Simulation summary

compound; symmetry; theory; remark; formation enthalpy [eV per atom]
SnSi7Ge8; Pm; GGA-PBE; doubtful: it includes the strain energy of another functional's geometry; 0.07
trigonal ZrSi5C6; P3m1; GGA-PBEsol; -; -0.14